chlorine at the symmetric [-111] tilt boundary Σ7 (321) of fcc copper, 1.05 solute atoms per nm² by PBEsol (remark: the same calculation in r2SCAN missed its lab check) -> segregation energy at the most stable site, relative to the most stable site in bulk Cu (negative = bound) -0.93 eV